DFT results

| Compound | Case | Theory | Remark | Result |
|---|---|---|---|---|
| boron-doped Si3Ge (P-4m2) containing 3.8×10²⁰ cm⁻³ of substitutional B_Ge (3.12% of that sublattice) | ordered alloy phase, periodic dopants in the neutral charge state, undoped r2SCAN lattice vectors, spin-orbit effects omitted | HSE06 on r2SCAN geometries | this method missed its lab check | optical effective mass of the undoped host at the same hole concentration in the rigid-band approximation 0.331 m_0; unscreened plasmon energy of the undoped host at matched hole density in the rigid-band approximation (RBA) 1.25 eV |
| 3C-SiC (F-43m) with Te on 3.7% of the Si sites (1.8×10²¹ cm⁻³) | periodic array of neutral dopants, at the undoped r2SCAN lattice, site symmetry -43m, no spin-orbit coupling | r2SCAN meta-GGA | the same calculation in HSE06 missed its lab check; another form is close in energy, and other methods may prefer it | optical effective mass for the same electron doping modeled by a rigid Fermi-level shift in the undoped host 0.424 m_0; rigid-band unscreened plasma energy of the pristine host at equal electron density 3.41 eV |
| 3C polytype of SiC (F-43m) with tellurium substituting for 3.12% of the carbon at a dopant density of 1.5×10²¹ cm⁻³ | without spin-orbit coupling, periodic arrangement of neutral dopant atoms, undoped bulk r2SCAN cell dimensions | HSE06 on r2SCAN geometries | this method missed its lab check | optical effective mass for the same electron doping modeled by a rigid Fermi-level shift in the undoped host 0.402 m_0; rigid-band unscreened plasma energy of the pristine host at equal electron density 3.22 eV |
| SiGe (F-43m) with Ga on 3.7% of the Si sites (8.7×10²⁰ cm⁻³) | ordered alloy, periodic array of neutral dopants, at the undoped r2SCAN lattice, no spin-orbit coupling | r2SCAN meta-GGA | the same calculation in HSE06 missed its lab check | optical effective mass of the undoped host at the same hole concentration in the rigid-band approximation 0.325 m_0; unscreened plasmon energy of the undoped host at matched hole density in the rigid-band approximation (RBA) 1.92 eV |